Calculated properties

interstitial O near the SiO2/GaN interfaces on both polar faces, 0.2 Å into the GaN from interface 1, the Ga face, (0001), of GaN against SiO2, bonded to 4 Ga at charge +2, bonded to 3 Ga at charge -2 by hybrid DFT (HSE06) (remark: one site in one model; includes a wider rearrangement of the stack; the defect moves or rebonds away from this site; its depth differs with its charge; this method missed its lab check) -> position of the vertical +2 → +1 level above the top of the valence band of GaN 1.98 eV, Franck-Condon relaxation energy in charge state +1 after the vertical transition from +2 0.99 eV, position of the vertical +1 → +2 level above the top of the valence band of GaN -0.14 eV, Franck-Condon relaxation energy in charge state +2 after the vertical transition from +1 1.12 eV, mass-weighted distortion ΔQ (+2/+1) 8.8 amu^½ Å